First-principles data

## YBi$_{2}$S$_{4}$Cl (#12)
r2SCAN+rVV10 results
energy of formation: -1.20 eV per atom

## Ba2Ag5Zn5 (Amm2)
r²SCAN results
elastic constant (C44): 13.9 GPa
elastic constant (C55): 24.2 GPa
elastic constant (C66): 22.5 GPa